First-principles data

crystal  space group  system  theory  theoretical band gap Eg [eV]
delta-WN  P-6m2  (11-20) surface, 4.3 Å film  rev-vdW-DF2  0.00